DFT results

| Crystal | Space group | Case | Method | Mean atomic volume [Å3/atom] |
|---|---|---|---|---|
| ZrTi₃Ge₂ | No. 42 | uniaxially strained by +0.8% along [100] | r²SCAN | 17.2 |